Simulation summary

single tantalum adatom at the B-type step edge, with its triangular microfacet, on copper (111)
functional: r²SCAN+rVV10
remark: this method missed its lab check on barriers; the adatom is metastable, as it's lower once it enters or rearranges the surface; functionals disagree on its spin
upper-terrace diffusion barrier (hopping): 0.065 eV
activation energy for adatom hopping along the foot of the step: 0.327 eV
energy barrier for an adatom at the upper step edge to hop down to the lower terrace: 1.038 eV
Ehrlich-Schwoebel (ES) barrier, hopping mechanism, as descent saddle minus terrace saddle: 0.972 eV
push-out barrier for step descent, from the upper edge: 0.054 eV
ΔEES for the exchange mechanism, ETS(descent) − ETS(terrace): -0.011 eV

single iridium adatom at the B-type step edge, with its triangular microfacet, on rhodium (111)
functional: PBEsol
remark: the same calculation in r2SCAN+rVV10 missed its lab check on barriers; the adatom is metastable, as it's lower once it enters or rearranges the surface
upper-terrace diffusion barrier (hopping): 0.271 eV
activation energy for adatom hopping along the foot of the step: 0.857 eV
energy barrier for an adatom at the upper step edge to hop down to the lower terrace: 0.562 eV
Ehrlich-Schwoebel (ES) barrier, hopping mechanism, as descent saddle minus terrace saddle: 0.308 eV
push-out barrier for step descent, from the upper edge: 0.087 eV
ΔEES for the exchange mechanism, ETS(descent) − ETS(terrace): -0.168 eV

single Ru adatom at a B step (with a triangular microfacet) of Ru(0001), with Ag in every third edge site
functional: PBEsol
remark: the same calculation in r2SCAN+rVV10 missed its lab check on barriers; the adatom is metastable, as it's lower once it enters or rearranges the surface; functionals disagree on its spin; the added element's arrangement is assumed
upper-terrace diffusion barrier (hopping): 0.847 eV
activation energy for adatom hopping along the foot of the step: 1.114 eV
energy barrier for an adatom at the upper step edge to hop down to the lower terrace: 1.043 eV
Ehrlich-Schwoebel (ES) barrier, hopping mechanism, as descent saddle minus terrace saddle: 0.383 eV
push-out barrier for step descent, from the upper edge: 0.633 eV
ΔEES for the exchange mechanism, ETS(descent) − ETS(terrace): -0.028 eV

single Ir adatom at an In-substituted B-type step of Ir(111), with every second edge atom replaced by In
functional: PBEsol
remark: the same calculation in r2SCAN+rVV10 missed its lab check on barriers; the adatom is metastable, as it's lower once it enters or rearranges the surface; the added element's arrangement is assumed
upper-terrace diffusion barrier (hopping): 0.376 eV
activation energy for adatom hopping along the foot of the step: 0.816 eV
energy barrier for an adatom at the upper step edge to hop down to the lower terrace: 1.092 eV
Ehrlich-Schwoebel (ES) barrier, hopping mechanism, as descent saddle minus terrace saddle: 0.559 eV
push-out barrier for step descent, from the upper edge: 0.360 eV
ΔEES for the exchange mechanism, ETS(descent) − ETS(terrace): -0.172 eV